Calculated properties

potassium hexafluoroniobate (P42/mcm) | r2SCAN shifted to the HSE06 gap | onset of direct absorption at 1 per μm 7.68 eV | calculated onset above band gap 0.09 eV | onset of direct absorption at 10 per μm 7.89 eV | direct absorption at 589 nm 0.00 per μm | efficiency of an ideal solar cell 0.5 μm thick by direct absorption 0.0 %
Sc6SiTe5 (C2/m) | DFT-r2SCAN | sizes of spin moments (with spin-orbit coupling, Sc) 0.13 μB | net spin moment (with spin-orbit coupling) 1.39 μB per formula unit
CaPt2ZnGa (I-4m2) | DFT-r2SCAN | resistivity times mean free path along worst axis 12.9 ×10⁻¹⁶ Ω m²
Y3Pd7Ga4 (C2/m) | DFT-r2SCAN | volume 17.7 Å³/atom